DFT results

With HSE06, we obtain for the B(C) defect in Ti6CSb2 [P-62m] (1 in every 6 substituted) a density of states within about 0.4 eV of the Fermi level of 0.539 states/eV per atom.
With r2SCAN+D4, we obtain for the (0001) surface plane of trigonal Na3InCl6 (12.4 Å thick layer) a calculated smallest direct gap of 4.519 eV.
With r2SCAN+SOC, we obtain for the (001) surface of Ti5Mo [P-1] (6.6 Å film) a surface energy of 2.00 J/m².
With PBEsol, we obtain for Ga5PAs2Sb2 [I-4m2] a shear modulus (Hill average) of 37.89 GPa, a Young's modulus (Hill average) of 94.66 GPa, an elastic constant C11 of 120.0 GPa, an elastic constant C12 of 23.82 GPa, an elastic constant C13 of 44.78 GPa and an elastic constant C33 of 98.94 GPa.
With LDA, we obtain for Cs2ZnCl2F3 [Cmmm] (remark: doubtful: the cell and its end members may not have kept one structure) an energy of mixing from Cs2ZnF5 and Cs2ZnCl5 in the P4/mmm structure of -66.88 meV/atom.
Calculations on Zr2Ni2Ag [P4/mbm] with PBEsol yield a formation energy of -0.40 eV per atom.
Calculations on the As(P)[0] defect in In3GaP2As2 [Fmm2] (32 atoms/cell) with r2SCANh+SOC yield a calculated widest gap near the Fermi level of 1.052 eV and a calculated gap between filled and empty levels of 1.052 eV.
Calculations on the (001) surface of CsBeF3 [P212121] (19.4 Å film) with PBEsol yield a mean distance to the nearest neighbour of 1.817 Å, a distance between the film's outermost nuclei of 16.91 Å and a shortest distance between two atoms of 1.510 Å.
With LDA, we obtain for the Bi(Si) defect in WSi [P4/nmm] (1 in every 16 substituted) a density of states within about 0.4 eV of the Fermi level of 0.302 states/eV per atom.
Calculations on Y2CuZnAs2O2 [P-4m2] with HSE06 yield a density of states within about 0.4 eV of the Fermi level of 0.150 states/eV per atom.
Calculations on CaTiS3 [I4/mcm] with r2SCAN yield a volume of 20.2 Å³ per atom.
With vdW-DF2, we obtain for NbPt7 [Fmmm] a density of states within about 0.4 eV of the Fermi level of 0.905 states/eV per atom.